Q: What does HSEsol give for a (11-20)-oriented surface of MgZn2O3 [P3m1] (film 6.5 angstroms in thickness)?
A: The E_vac − E_VBM is 6.83 eV.

Task: estimate the HSE06@PBE result for the (100) surface of Mg3H2Cl4 [I4/mmm] (14.6 Å film).
Answer: E_vac − E_VBM 8.27 eV

Task: estimate the PBE result for a (10-10) thin film of ZnO (with a thickness of about 11 Å).
Answer: E_vac − E_VBM 5.82 eV

Q: What does rSCAN give for a (110)-oriented surface of zinc-blende MgSe (film 10.5 angstroms in thickness)?
A: The E_vac − E_VBM is 6.43 eV.

Task: estimate the PBE+D3(BJ) result for an atomically thin sheet of ZrTi2SnS8 [Pm] (2-layer slab).
Answer: E_vac − E_VBM 6.20 eV

Q: What does HSE06@PBE give for an atomically thin sheet of SnO [Pmn2_1] (4-layer slab)?
A: The E_vac − E_VBM is 5.52 eV.
Experimentally, SnO (P4/nmm) has an ionisation energy of 4.65 eV (film, p-type, measured in air, photoelectron spectroscopy in air).

Task: estimate the vdW-DF-cx result for a (001)-oriented surface of β-TaNO [P2_1/c] (film 7.6 angstroms in thickness).
Answer: E_vac − E_VBM 6.84 eV

Task: estimate the PBEsol result for a (11-20)-oriented surface of LaYSb2 [R-3m] (film 4.5 angstroms in thickness).
Answer: E_vac − E_VBM 4.00 eV

Q: What does r2SCAN+D3(BJ) give for a (11-20)-oriented surface of ZnSiN2 [P3m1] (film 7.7 angstroms in thickness)?
A: The E_vac − E_VBM is 5.27 eV.

Q: What does PBEsol give for the (100) surface of tetragonal YOCl [P4/nmm] (7.8 Å film)?
A: The E_vac − E_VBM is 5.95 eV.

Q: What does PBEsol give for a (110)-oriented surface of zinc-blende AlSb (film 17.4 angstroms in thickness)?
A: The E_vac − E_VBM is 4.84 eV.
Experiment gives it an ionisation energy of 5.22 eV (single crystal, (110) face, 2e+17 carriers per cm³, 300 K, p-type, photoemission threshold).

Q: What does LDA give for a (001)-oriented surface of YInN2 [I4_1/amd] (film 11.6 angstroms in thickness)?
A: The E_vac − E_VBM is 4.10 eV.